interstitial H at the Si0.5Ge0.5/Ge(001) interface (impurity sheet density 1.55×10¹⁴ cm⁻²) was studied in hybrid DFT (HSE06) (remark: the alloy is an ordered stand-in), where its interstitial energy in the germanium interior with respect to the main interface site equals 0.14 eV, its energy of the interstitial configuration at the interface, measured from the primary interface site equals 0.00 eV and its interstitial site energy in the bulk-like region of Si0.5Ge0.5, referenced to the main interfacial site equals -0.03 eV.

Within dielectric-dependent PBE0, a-Ti0.9Zr0.1O2 on a GaN substrate (remark: a learned potential made the glass) is found to have a computed dielectric film band gap (Eg) of 4.836 eV.

Within r2SCAN+rVV10, a film of F-43m ZnS(110) on I-42d CuAlS2(110) is found to have a work of separation W_sep of 1.42 J/m^2, a minimum film–substrate interatomic distance of 2.26 angstrom and a potential step due to the interface dipole of -0.29 eV.

Within r2SCAN+rVV10, a film of I-42m NiSi3P4(100) on Ia-3 Sc2O3(100) is found to have an ideal work of separation of 1.55 J/m^2, a shortest distance across the interface of 1.64 angstrom and an interfacial dipole shift of 1.39 eV.

a film of P63/mmc BN(0001) on P63mc KSnAs(10-10) was studied in r2SCAN+rVV10, where its ideal work of separation equals 0.26 J/m^2, its shortest distance across the interface equals 3.13 angstrom and its interfacial dipole shift equals -0.38 eV.

a film of Fm-3m SrS(100) on P-3m1 Cs2PtC2(10-10) was studied in r2SCAN+rVV10, where its ideal work of separation equals 0.19 J/m^2, its shortest distance across the interface equals 3.53 angstrom and its interfacial dipole shift equals 0.35 eV.

Within r2SCAN+rVV10 with HSE06 band edges, the Fm-3m PbS(100)/P63mc InN(11-20) heterojunction is found to have a valence band offset of PbS with respect to InN of 1.36 eV.

a film of F-43m BN(110) on P42/mnm IrO2(100) was studied in r2SCAN+rVV10 (remark: an idealized interface; this method failed its lab check), where its ion-relaxed inverse interfacial capacitance Ci⁻¹ equals -2.1 m²/F and its extra SiO₂-equivalent thickness with electronic and lattice screening equals -0.7 angstrom.

Within r2SCAN+rVV10, a film of Pm-3m ScPt(110) on Pm-3m Ca3PN(110) is found to have a shortest distance across the interface of 2.04 angstrom and an interfacial dipole shift of 2.43 eV.

Within r2SCAN+rVV10, Al(111) on anti-anatase-structured Mo2N(100) (remark: this method failed its lab check) is found to have an ideal work of separation of 2.66 J/m^2, a work of adhesion Wad (at most 2γ_metal) of 2.06 J/m^2 and a wetting angle of 0 deg.

phosphorene on MoSSe was studied in r2SCAN+rVV10 with HSE06 band edges, where its conduction band offset of phosphorene with respect to MoSSe equals -0.177 eV.

a film of R-3m Bi(0001) on P63/mmc Hf3Al3C5(0001) was studied in r2SCAN+rVV10, where its ideal work of separation equals 1.31 J/m^2, its shortest distance across the interface equals 2.83 angstrom and its contact potential difference equals 0.86 eV.

Within r2SCAN+rVV10, W(110) on ZrO2(001) (tetragonal zirconia type) is found to have an interface distance d_int of 1.57 angstrom.

the P63/mmc SrCuAs(0001)/P63/mmc MoS2(0001) heterojunction was studied in r2SCAN+rVV10 with HSE06 band edges, where its valence band offset of SrCuAs with respect to MoS2 equals 1.18 eV and its conduction band offset of SrCuAs with respect to MoS2 equals 0.26 eV.

Within HSE06 with r2SCAN's spin-orbit shift, a bilayer with MoTe2 on top of SnSe2 (remark: unreliable, as it has next to no gap) is found to have a computed band gap Eg of SnSe2 of 1.452 eV and a computed band gap Eg of MoTe2 of 1.367 eV.

a film of I-4 Ni3P(110) on F-43m ZrCoBi(110) was studied in r2SCAN+rVV10, where its shortest distance across the interface equals 2.23 angstrom and its interfacial dipole shift equals 1.08 eV.